RPBE//rev-vdW-DF2 predicts that the conversion of adsorbed CH₃C(C)C(CH)(CH₃)O and adsorbed oxygen into adsorbed CH₃C(C)C(C)(CH₃)O and adsorbed OH on Ru(0001) (remark: not checked against measurements) has a reaction energy (each species adsorbed separately) of 0.32 eV.
optB88-vdW//rev-vdW-DF2 gives the Langmuir–Hinshelwood step cyclo[CCCCHCH(O)CH](a) + O(a) → cyclo[CCCCCH(O)CH](a) + OH(a) over Mo(110) (remark: not checked against measurements) a reaction energy (each species adsorbed separately) of 0.99 eV.